{"formula": "trigonal VNiCl6", "sg": "#162", "xc": "r2SCAN+U", "remark": "the magnetic order is undecided", "max. atomic moment [μB]": 1.66, "magnetization [T]": 0.17, "FM stabilisation energy against the most favourable competing order [meV per magnetic atom]": 0.0}
{"formula": "hexagonal CuPdLa", "sg": "#194", "xc": "r²SCAN", "volume [Å^3/atom]": 21.6}
{"formula": "monoclinic Sn2IrU", "sg": "#12", "xc": "GGA-PBE", "volume [Å^3/atom]": 23.6}
{"formula": "cubic AgTlCs2F6", "sg": "#225", "xc": "r²SCAN", "incompressibility [GPa]": 48}
{"formula": "monoclinic Fe3Mn2Li3O8", "sg": "#3", "xc": "r²SCAN", "remark": "the magnetic order is undecided", "net magnetization [μB/atom]": 0.00}
{"formula": "Mn5CrO8", "sg": "C2/m", "xc": "r2SCAN+U", "remark": "the magnetic order is undecided", "max. atomic moment [μB]": 4.00, "magnetization [T]": 0.00, "FM stabilisation energy against the most favourable competing order [meV per magnetic atom]": -31}
{"formula": "NaCoN", "sg": "Cmcm", "xc": "r²SCAN", "mass density [g cm⁻³]": 4.00, "E_coh per atom [eV/atom]": 3.49}
{"formula": "rhombohedral BiTlCs2Br6", "sg": "#148", "xc": "r2SCAN+rVV10", "mass density [g cm⁻³]": 4.80, "formation energy with respect to competing phases [meV/atom]": 25, "E_coh per atom [eV/atom]": 2.91}